Calculated properties

InAlS3 (R3c, No. 161) (+4.5% shear strain between [11-20] and [0001]) was studied in PBE, where its average nearest-neighbour interatomic distance equals 2.436 Å, its shortest center-to-vertex distance in the S coordination polyhedron equals 2.385 Å and its distance from sulfur to the furthest atom in its first coordination sphere equals 2.769 Å.
Co5Pd (R32, No. 155) (-3% uniaxial strain along [1-100]) was studied in LDA, where its total magnetic moment per atom equals 1.41 μ_B/atom.